PBEsol+DMFT gives monoclinic IrRh2VY2 (C2/m) a largest long-lived d-shell local moment in the paramagnetic state of 0.321 μ_B, a largest instantaneous d-electron local moment of 1.901 μ_B and a QP mass enhancement of 1.202.

PBEsol+DMFT predicts that a neutral interstitial carbon atom (C_i) in delafossite CoO2Pd (R-3m) (28-atom simulation cell) has a largest long-lived d-shell local moment in the paramagnetic state of 0.169 μ_B and a largest instantaneous d-electron local moment of 1.026 μ_B.

PBEsol+DMFT predicts that monoclinic HfNbSn2TaZr (C2) has a largest long-lived d-shell local moment in the paramagnetic state of 0.073 μ_B, a largest instantaneous d-electron local moment of 1.704 μ_B and a QP mass enhancement of 1.025.

PBEsol+DMFT predicts that rhombohedral Co3Cu4 (R3m) has a largest long-lived d-shell local moment in the paramagnetic state of 0.850 μ_B and a largest instantaneous d-electron local moment of 1.619 μ_B.

PBEsol+DMFT predicts that a cobalt-for-platinum substitution (Co_Pt) in tetragonal In6Pt (P4/mmm) (on 1 of 4 sublattice sites) has a largest long-lived d-shell local moment in the paramagnetic state of 0.352 μ_B and a largest instantaneous d-electron local moment of 1.424 μ_B.

PBEsol+DMFT predicts that Ti6Bi2N (P-3m1) has a largest long-lived d-shell local moment in the paramagnetic state of 0.306 μ_B, a largest instantaneous d-electron local moment of 1.668 μ_B and a QP mass enhancement of 1.361.

PBEsol+DMFT predicts that the (10-10) facet of hexagonal Al3FeTi2 (P63/mmc) (8.7 Å thick film) has a largest long-lived d-shell local moment in the paramagnetic state of 0.470 μ_B, a largest instantaneous d-electron local moment of 1.831 μ_B and a QP mass enhancement of 1.392.

PBEsol+DMFT predicts that monoclinic KS8V5 (C2/m) has a largest long-lived d-shell local moment in the paramagnetic state of 1.688 μ_B and a largest instantaneous d-electron local moment of 2.307 μ_B.

PBEsol+DMFT predicts that the (110) facet of tetragonal AlCrFe2 (P4/mmm) (7.8 Å thick film) has a largest long-lived d-shell local moment in the paramagnetic state of 0.828 μ_B, a largest instantaneous d-electron local moment of 2.257 μ_B and a QP mass enhancement of 1.708.

PBEsol+DMFT gives tetragonal BaBi2Mn2 (I4/mmm) (remark: not the ground state) a largest long-lived d-shell local moment in the paramagnetic state of 3.701 μ_B and a largest instantaneous d-electron local moment of 3.801 μ_B.

PBEsol+DMFT predicts that TaV2N3 (R32) has a largest long-lived d-shell local moment in the paramagnetic state of 0.063 μ_B, a largest instantaneous d-electron local moment of 1.667 μ_B and a QP mass enhancement of 1.204.

PBEsol+DMFT gives the (110) facet of tetragonal CrNb2Ru (P4/mmm) (6.6 Å thick film) a largest long-lived d-shell local moment in the paramagnetic state of 2.079 μ_B and a largest instantaneous d-electron local moment of 2.822 μ_B.